Q: What does rev-vdW-DF2 give for an ordered monolayer of the alkyne C12H5F17 (R-C≡CH → RCC* + ½ H2, R = 1H,1H,2H,2H-perfluorodecyl) on adsorbate-free Cu(111) surface (grafting density 3.64 molecules/nm², 2 per simulation cell) (remark: not checked against measurements)?
A: The ΔE_rxn per molecule (vs uncoated surface + gas, negative if favourable) is -1.30 eV, the SAM formation energy per area vs the unfunctionalized surface and gas-phase precursor (favorable when negative) is -4.7 eV/nm² and the bare-substrate work function is 5.05 eV.